Calculated properties

Q: What does r²SCAN give for CaMgPtSn (Cmc2₁, No. 36)?
A: The EFG tensor eigenvalue V_zz for Ca is 3.40 ×10²¹ V/m², the EFG asymmetry parameter η at the Ca site is 0.91, the absolute value of eQV_zz/h at the calcium nucleus is 3.35 MHz, the position of the highest-frequency peak in the calcium NQR spectrum is 0.655 MHz, the EFG tensor eigenvalue V_zz for Mg is 1.34 ×10²¹ V/m² and the EFG asymmetry parameter η at the Mg site is 0.05.

Q: What does r²SCAN give for YbBiO4 (P2/c)?
A: The net magnetic moment μ is 0.00 Bohr magnetons per atom.

Task: estimate the r2SCAN+rVV10 result for Ba₂ScSnSe₅ (Cmc2₁, No. 36).
Answer: density of states at the Fermi level 0.34 per eV per atom

Task: estimate the r²SCAN result for LaYIn₂ (P4/mmm, No. 123).
Answer: ρλ product along the least favorable axis 24.6 ×10⁻¹⁶ Ω m²